GGA-PBE gives AlBAs$_2$ in P3m1 (fixed GaBAs$_2$ cell) a calculated band-gap energy of 0.17 eV.